With DFT (PBE), we obtain for CsK₃Hg₄Sb₄ in P2/m a mean distance from Hg to its 3 nearest neighbours of 2.841 Å.